Calculated properties

At the DFT (r2SCAN) level, Rh3IrGe4 (Pm, No. 6) shows an imaginary part of the interband dielectric function at 3 eV of 14 and an imaginary part of the interband dielectric function at 5 eV of 12.
According to DFT (r2SCAN), HfRu2RhB (P4/mmm, No. 123) has an imaginary part of the interband dielectric function at 0.5 eV of 20, an imaginary part of the interband dielectric function at 0.75 eV of 21, an imaginary part of the interband dielectric function at 1 eV of 17, an imaginary part of the interband dielectric function at 1.25 eV of 13, an imaginary part of the interband dielectric function at 1.5 eV of 16 and an imaginary part of the interband dielectric function at 2 eV of 16.